DFT results

1. MnTlAs (P4/nmm): r2SCAN+rVV10 V/N 23.6 A^3/atom
2. L12 Fe3Ge: r2SCAN density 8.11 g/cm³, E_hull (compound itself excluded from the hull) -17 meV atom⁻¹, atomisation energy per atom 4.54 eV per atom, density of states at the Fermi energy 0.35 per eV per atom
3. LuTeI (Pmmn): r2SCAN me* 0.55 m0
4. tetragonal CaWO4, temperature: 300: PET-MAD, anharmonic (SCPH), on a structure that the potential relaxed and DFT didn't lowest static phonon frequency in the supercell at 300 K (SCPH, machine-learned potential) 53 1/cm, static frequency of the softest cell-doubling mode at 300 K (SCPH, machine-learned potential) 53 1/cm, degree of anharmonicity σ at 300 K from SCPH with a machine-learning potential 0.20, SCPH phonon free energy at 300 K using a machine learning interatomic potential 38.0 meV atom⁻¹, temperature above which the structure is dynamically stable by SCPH with a machine-learning interatomic potential 0.0 K
5. CaIrIn5 (P4/mmm): PBEsol logarithmic average phonon frequency ω_log 9.2 meV, electron–phonon coupling constant times mean square phonon energy 52 meV²
6. LiHg3 (P63/mmc): anisotropic Eliashberg theory in PBEsol anisotropic Eliashberg Tc 1.7 K [lab value: superconducting temperature 1.7 K (DO_19)]
7. AlGePo (R-3m): r2SCAN+rVV10 density 5.77 g/cm³, E_hull (compound itself excluded from the hull) -13 meV atom⁻¹, atomisation energy per atom 3.58 eV per atom
8. Ti2Cu2Ga (P4/mbm): r2SCAN magnetic moment 0.00 μB per atom